First-principles data

PdTeSe (space group P3m1) was studied in optB86b-vdW, where its formation energy equals -0.32 eV/atom.

Within DFT-r2SCAN, orthorhombic CaAl2Se4 (space group No. 66) is found to have a formation energy of -1.40 eV/atom.

Na2Lu2B2TeO10 (space group P21/c) was studied in DFT-r2SCAN, where its formation energy equals -2.63 eV/atom.

TlYTe2 (space group R-3m) was studied in DFT-r2SCAN, where its formation energy equals -1.26 eV/atom.

double perovskite Ba2YSbO6 (space group Fm-3m) was studied in DFT-r2SCAN, where its formation energy equals -2.95 eV/atom.

Within DFT-PBEsol, K2BaMgPt (space group P4/nmm) is found to have a formation energy of -0.37 eV/atom.

Within r2SCAN+rVV10, orthorhombic SrNiIn4 (space group No. 63) is found to have a formation energy of -0.40 eV/atom.

Within HSE06+D3, rock-salt silver bromide is found to have a formation energy of -0.43 eV/atom. Experimentally, it has a formation enthalpy of -100.4 kJ/mol (298.15 K).

Within r2SCAN+rVV10, trigonal LiLuTe2 (space group No. 164) is found to have a formation energy of -1.46 eV/atom.

tetragonal Ni2Po2Cl (space group No. 139) was studied in DFT-r2SCAN, where its formation energy equals -0.19 eV/atom.

GaBiPo (space group R-3m) was studied in r2SCAN+rVV10, where its formation energy equals -0.14 eV/atom.

Within r2SCAN+rVV10, tetragonal LaIrPtSi2 (space group No. 119) is found to have a formation energy of -1.06 eV/atom.

Within optB86b-vdW, rhombohedral zirconium trichloride (space group No. 167) is found to have a formation energy of -1.96 eV/atom. In the lab, ZrCl3 (phase not stated) shows a formation enthalpy of -171 kcal/mol (298 K).

Within r2SCAN+rVV10, K6BaP8O20 (space group P-1) is found to have a formation energy of -2.34 eV/atom.

rhombohedral Pr2Rh3Ge (space group No. 166) was studied in r2SCAN+rVV10, where its formation energy equals -0.82 eV/atom.

Within DFT-r2SCAN, hexagonal SnTaN2 (space group No. 194) is found to have a formation energy of -0.50 eV/atom.

Within HSE06+D3, trigonal zinc phosphorus triselenide (space group No. 163) is found to have a formation energy of -0.40 eV/atom.

Within r2SCAN+rVV10, orthorhombic bismuth chloride (space group No. 71) is found to have a formation energy of -1.18 eV/atom. Experiment gives BiCl3 (phase not stated) a formation enthalpy of -379 kJ/mol (298 K).

orthorhombic ZrRhP (space group No. 62) was studied in DFT-r2SCAN, where its formation energy equals -1.40 eV/atom.

monoclinic GeBrCl (space group No. 7) was studied in optB88-vdW, where its formation energy equals -0.78 eV/atom.

Within DFT-r2SCAN, tetragonal sodium tetrachloroiodate (space group No. 140) is found to have a formation energy of -0.89 eV/atom.

Within DFT-r2SCAN, tetragonal Be2GeSe4 (space group No. 82) is found to have a formation energy of -0.63 eV/atom.

Within DFT-PBEsol, cubic lead chlorofluoride (space group No. 216) is found to have a formation energy of -1.61 eV/atom. In the lab, PbClF (P4/nmm) shows a formation enthalpy of -534.7 kJ/mol, or -1.847 eV/atom (298 K).

Within r2SCAN+rVV10, CsYCdTe3 (space group Cmcm) is found to have a formation energy of -1.31 eV/atom.